With PBE+D3(BJ), we obtain for a 2D form of VNbSe₄ (space group P2/m) (1 layer) (remark: doubtful: the k-mesh, or the interpolation on it, may be too coarse) a density of states within about 0.2 eV of the Fermi energy of 0.484 states/eV per atom and a spin polarisation near the Fermi level of -0.40 %.
Calculations on a (110)-oriented surface of fluorite-type scandium dihydride (10.0 Å film) with LDA yield a density of states within about 0.2 eV of the Fermi energy of 0.276 states/eV per atom.
Calculations on a (110)-oriented surface of Hf₆C₅ (space group C2/m) (9.3 Å film) with PBEsol yield a density of states within about 0.2 eV of the Fermi energy of 0.408 states/eV per atom.
Calculations on a (10-10)-oriented surface of 1T-palladium ditelluride (17.7 Å film) with PBE yield a density of states within about 0.2 eV of the Fermi energy of 0.441 states/eV per atom.